First-principles data

1. Co6CuAg (Pmm2): CHGNet 0.3.0 (machine-learned potential) average volume per atom 12 Å^3/atom